First-principles data

Within LDA, CuFeI4 [Cm] (-1.5% biaxial strain in the (001) plane) is found to have a V/N of 27 Å³ per atom.